Computed values

In2GaAlAs4 [Cm] / r2SCAN meta-GGA / volume per atom: 25.6 Å^3/atom
CdHgSn2Se2 [Pccm], 1/1 superlattice / PET-OMat-S (machine-learned potential) / volume per atom: 28.4 Å^3/atom